Calculated properties

Q: What does r2SCAN give for LiCo₂Se₂ (lithium cobalt selenide) (Cmcm, #63)?
A: The heat of formation is -0.31 eV atom⁻¹.

Q: What does r2SCAN+U give for Na3VNF5 (P-1)?
A: The heat of formation is -2.67 eV atom⁻¹.

Q: What does r2SCAN give for Co₂GaGe₂ (cobalt gallium germanide) (P3̄m1, #164)?
A: The heat of formation is -0.07 eV atom⁻¹.

Q: What does r2SCAN give for Ni₄BeAlSi₄ (nickel beryllium aluminum silicide) (P3̄m1, #164)?
A: The heat of formation is -0.44 eV atom⁻¹.

Task: estimate the r2SCAN+U result for Li3Cr3V4O10 (C2/m).
Answer: heat of formation -2.29 eV atom⁻¹

Task: estimate the r2SCAN+U result for Zn₂FeO₃ (zinc iron oxide) (Cmc2₁, #36).
Answer: heat of formation -1.59 eV atom⁻¹

Task: estimate the r2SCAN+rVV10 result for Zr₂NbBr₆ (zirconium niobium bromide) (P1̄, #2) (spin polarization neglected).
Answer: heat of formation -1.32 eV atom⁻¹

Task: estimate the r2SCAN result for RaCeO₃ (radium cerium oxide) (R3̄c, #167).
Answer: heat of formation -3.37 eV atom⁻¹

Task: estimate the r2SCAN+U result for Ca₂FeMoO₆ (calcium iron molybdenum oxide) (P2₁/c, #14).
Answer: heat of formation -2.56 eV atom⁻¹

Q: What does r2SCAN give for LiGaH₄ (lithium gallium hydride) (P3₁21, #152)?
A: The heat of formation is -0.14 eV atom⁻¹.

Task: estimate the HSE06 result for SrMgSbH (P3m1).
Answer: heat of formation -0.76 eV atom⁻¹

Q: What does r2SCAN give for CsPbO₄C (P6̄, #174)?
A: The heat of formation is -1.49 eV atom⁻¹.

Task: estimate the r2SCAN result for MgRh₂P₂ (magnesium rhodium phosphide) (P3₂21, #154).
Answer: heat of formation -0.67 eV atom⁻¹

Task: estimate the r2SCAN result for NaSr₂ScSe₄ (sodium strontium scandium selenide) (Cmmm, #65).
Answer: heat of formation -2.04 eV atom⁻¹

Q: What does PBE give for Ti2CrH6 (P-3m1)?
A: The heat of formation is -0.31 eV atom⁻¹.

Task: estimate the r2SCAN+D4 result for H₃Cl₃O₂ (Cm, #8).
Answer: heat of formation -0.56 eV atom⁻¹

Task: estimate the r2SCAN+rVV10 result for VTcI₆ (vanadium technetium iodide) (Fdd2, #43).
Answer: heat of formation -0.46 eV atom⁻¹

Task: estimate the r2SCAN+U+rVV10 result for MnCl₃ (manganese chloride) (C2/c, #15).
Answer: heat of formation -1.19 eV atom⁻¹

Task: estimate the r2SCAN result for Ti₂Tb₂O₅S₂ (I4/mmm, #139).
Answer: heat of formation -3.22 eV atom⁻¹

Q: What does r2SCAN give for CuScW2O8 (C2/m)?
A: The heat of formation is -2.37 eV atom⁻¹.

Task: estimate the PBE result for K₂NaGaAs₂ (potassium sodium gallium arsenide) (Ibam, #72).
Answer: heat of formation -0.51 eV atom⁻¹

Q: What does r2SCAN+rVV10 give for Tl₂Cu₂HfSe₄ (thallium copper hafnium selenide) (C222, #21)?
A: The heat of formation is -0.72 eV atom⁻¹.

Task: estimate the PBE result for PbPtF6 (R-3m).
Answer: heat of formation -1.77 eV atom⁻¹

Q: What does r2SCAN give for Cs₂RhH₅ (cesium rhodium hydride) (Fmm2, #42)?
A: The heat of formation is -0.24 eV atom⁻¹.